Formula  Space group  Case  Theory  Result
AgSbSe  Pnma  -  HSE06  computed band gap 0.62 eV
MgTa2O6  P42/mnm  -1.6% uniaxial strain along [110]  PBEsol  energy relative to the unstrained cell 3.340 meV/atom; uniaxial stress, positive in tension -5.933 GPa